r2SCAN on HSE06 geometries gives Zn on Si's site next to interstitial H in diamond cubic Si [Fd-3m] (charge 0, spin 1/2, about C1 symmetry, nucleus: Si with 4 Si at 2.36 to 2.37 Å, 6.01 Å from the atom with the most spin) (remark: probably depends on the cell's size) a Voronoi spin population of the atom of 0.029 electrons.